{"compound": "W2MoS3Se3", "system": "two-dimensional crystal", "method": "HSE06@PBE", "remark": "doubtful", "electron affinity [eV]": 3.16}
{"compound": "PbMg2S3O12", "space_group": "P63/m", "system": "neutral H interstitial, 36-atom cell, from the pure elements", "method": "PET-OMat-S (machine-learned potential)", "formation energy [eV]": 2.57}
{"compound": "Fe3Ni", "space_group": "Fm-3m, cubic", "method": "PBEsol", "density of states within about 0.4 eV of the Fermi level [states/eV per atom]": 1.111, "spin polarisation near the Fermi level [%]": -47.38, "largest spin moment on one atom [μB]": 2.643}
{"compound": "YSc2N3", "space_group": "C2/m", "method": "PBE", "calculated gap between filled and empty levels [eV]": 0.049}
{"compound": "Si3C2Ge(100)", "space_group": "I-4m2, tetragonal", "system": "d_slab = 4.9 Å", "method": "PBE", "surface energy [J/m²]": 1.34}
{"compound": "NaSnP(11-20)", "space_group": "P6_3mc, hexagonal", "system": "d_slab = 3.8 Å", "method": "LDA", "surface energy [J/m²]": 0.60}
{"compound": "Ga4Al2N5P", "space_group": "P3m1, trigonal", "method": "LAK", "density of states within about 0.4 eV of the Fermi level [states/eV per atom]": 0.027}
{"compound": "WC-type VN(11-20)", "system": "d_slab = 5.4 Å", "method": "LDA", "work function [eV]": 4.45, "expt.": "VN (Fm-3m): work function = 3.56 eV"}
{"compound": "rock-salt YSb(001)", "space_group": "Fm-3m, cubic", "system": "d_slab = 6.1 Å", "method": "PBEsol", "remark": "doubtful", "density of states within about 0.2 eV of the Fermi level [states/eV per atom]": 0.099}
{"compound": "InSbSeTe2", "space_group": "R3m, rhombohedral", "system": "two-dimensional crystal, 2 layers thick", "method": "HSE06@PBE", "remark": "doubtful", "electron affinity [eV]": 4.13}
{"compound": "CdZnTiSe4", "space_group": "I-4, tetragonal", "system": "substitutional In on the Cd site (InCd), (001)-oriented, in-plane biaxial strain of -3%, 1 of 5 sites doped", "method": "PBEsol", "lattice constant a [Å]": 5.401, "lattice constant c [Å]": 11.80, "mean distance from the doped site to its 4 nearest neighbours [Å]": 2.604, "change in volume per atom [%]": -0.068}
{"compound": "TaNb5AsP5", "space_group": "Cm, monoclinic", "system": "neutral antisite As on the Nb sublattice (AsNb) (site 5 of 5), 36-site supercell, all Δμ = 0 relative to the elemental phases", "method": "SevenNet-l3i5 (machine-learned potential)", "formation energy [eV]": 3.73}
{"compound": "NbSiC2", "space_group": "P3m1, trigonal", "method": "PBE", "lattice constant a [Å]": 3.220, "lattice constant c [Å]": 11.02}
{"compound": "Mg2Hf3O8", "space_group": "P6_3mc, hexagonal", "method": "HSEsol", "calculated widest gap near the Fermi level [eV]": 6.061, "calculated gap between filled and empty levels [eV]": 6.061}
{"compound": "HfTaC2", "space_group": "P4/mmm, tetragonal", "system": "substitutional B on the C site (BC) (next to 2 Hf and 4 Ta), 1 in every 16 substituted", "method": "r²SCAN", "density of states within about 0.4 eV of the Fermi level [states/eV per atom]": 0.210}
{"compound": "Ga5AlP2NAs3", "space_group": "Pm", "method": "PBEsol", "density [g/cm³]": 4.752, "mean distance to the nearest neighbour [Å]": 2.253, "lattice constant a [Å]": 6.613, "lattice constant b [Å]": 3.827, "lattice constant c [Å]": 9.337, "β of the conventional cell [°]": 90.16}
{"compound": "SnSi4C5", "space_group": "R3m", "system": "neutral Sn-on-Si antisite (site 3 of 4), 30-atom cell, from the pure elements", "method": "PET-OMAD-S (machine-learned potential)", "formation energy [eV]": 2.34}
{"compound": "Ni2AuSn(001)", "space_group": "Cmcm, orthorhombic", "system": "d_slab = 8.6 Å", "method": "MACE-MPA-0 (machine-learned potential)", "surface energy [J/m²]": 1.00}
{"compound": "NbWS2Te2", "space_group": "P-6m2", "system": "neutral Nb vacancy, 24-atom cell", "method": "optB88-vdW", "density of states within about 0.4 eV of the Fermi level [states/eV per atom]": 0.373}
{"compound": "Ti4GeSi7", "space_group": "C2, monoclinic", "system": "neutral antisite Ge on the Ti sublattice (GeTi) (site 1 of 3), 24-site supercell, all Δμ = 0 relative to the elemental phases", "method": "MACE-MPA-0 (machine-learned potential)", "formation energy [eV]": 3.65}
{"compound": "Ga2BAs3(11-20)", "space_group": "P3m1, trigonal", "system": "d_slab = 5.8 Å", "method": "PBE", "electron affinity [eV]": 4.86}
{"compound": "Cd2Zn2Se3S", "space_group": "Fmm2, orthorhombic", "method": "Stillinger-Weber (force field)", "shear modulus (Hill average) [GPa]": 32.67, "Young's modulus (Hill average) [GPa]": 83.90, "highest zone-centre vibration of the computed cell [cm⁻¹]": 415.7, "energy of mixing from CdZnS2 and CdZnSe2 in the P-4m2 structure [meV/atom]": 3.610}
{"compound": "Si2GeC", "space_group": "P3m1", "method": "GFN1-xTB (tight binding)", "density of states within about 0.4 eV of the Fermi level [states/eV per atom]": 0.082}
{"compound": "CaMoO4", "system": "thin film exposing the (001) face, t ≈ 8 Å, outermost O atoms replaced with Se", "method": "PBEsol", "electron affinity [eV]": 4.77}
{"compound": "Ga2AlAs3(010)", "space_group": "Cm, monoclinic", "system": "d_slab = 12.1 Å", "method": "HSE06@PBE", "electron affinity [eV]": 3.85}
{"compound": "NbWMo", "space_group": "Fmm2", "system": "(100) surface, 4.8 Å film", "method": "PBEsol", "density of states within about 0.2 eV of the Fermi level [states/eV per atom]": 1.412}
{"compound": "InAl2P2As", "space_group": "Imm2", "method": "MACE-MPA-0+D3(BJ) (machine-learned potential)", "formation energy [eV per atom]": -0.41}
{"compound": "purple plague (AuAl2)", "system": "(111) face, d_slab = 13.9 Å", "method": "LDA", "work function [eV]": 4.45}
{"compound": "Na2H6SeSO10", "space_group": "P1", "method": "MACE-MPA-0 (machine-learned potential)", "transverse speed of sound in a polycrystal [km/s]": 2.207, "elastic Debye temperature [K]": 320.3}
{"compound": "SnPb3S2Se2", "system": "two-dimensional crystal", "method": "WC", "calculated band gap [eV]": 1.32}
{"compound": "RbAgB2F8", "space_group": "Amm2, orthorhombic", "method": "AM05", "volume [Å³ per atom]": 16.1}
{"compound": "MnCoAs", "space_group": "P4/nmm", "method": "PBEsol", "volume [Å³ per atom]": 12.6}